Cs2La2OSe3 (P3m1) was studied in r2SCAN, where its volume equals 31.6 Å³/atom.
Within r2SCAN, Ta2TiSi3C6 (P3m1) (under biaxial strain of +2% in the (11-20) plane) is found to have a volume of 12.4 Å³/atom.